Simulation summary

crystal & symmetry & case & method & remark & surface energy [J/m²] \\
\hline
CdZnSSe & P3m1 & (11$\bar{2}$0)-oriented surface, 8.2-Å-thick slab & PBEsol+D3(BJ) & doubtful: it includes the strain energy of another functional's geometry & 0.57 \\
Li$_{2}$CaSi & P4/mmm & (110)-oriented surface, 5.0-Å-thick slab & PW91 & doubtful: it includes the strain energy of another functional's geometry & 0.40 \\
NaAgO & I4/mmm & (110)-oriented surface, 6.6-Å-thick slab & MACE-MPA-0+D3(BJ) (machine-learned potential) & - & 0.55 \\
corundum-type Ti2O3 & R-3c & (0001) surface, 9.3 Å film & PBE+U & doubtful: it includes the strain energy of another functional's geometry & 1.64 \\
hcp Hf & - & (10$\bar{1}$0)-oriented surface, 5.5-Å-thick slab & PET-OMat-S (machine-learned potential) & - & 1.98 \\
NiPdSi & F$\bar{4}$3m & (110)-oriented surface, 3.9-Å-thick slab & PET-OMat-S (machine-learned potential) & - & 1.36 \\
FeNi$_{2}$ & I4/mmm & (100)-oriented surface, 3.8-Å-thick slab & DFT-PBE & - & 2.31 \\
Mn$_{2}$InB$_{2}$ & Cmmm & (100)-oriented surface, 4.3-Å-thick slab & DFT-PBEsol & doubtful & 2.96 \\
Mg$_{2}$ZnO$_{3}$ & Immm & (001)-oriented surface, 4.5-Å-thick slab & PET-OMAD-S (machine-learned potential) & - & 2.32 \\
Al2NP & R-3m & (11-20) surface, 9.4 Å film & DFT-PBEsol & - & 0.41 \\
karrooite (MgTi2O5) & Cmcm & (001) surface, 14.8 Å film & DFT (LDA) & - & 1.55 \\
Nb$_{2}$WCrN$_{2}$ & P4mm & (110)-oriented surface, 4.3-Å-thick slab & DFT-r2SCAN & doubtful & 2.36 \\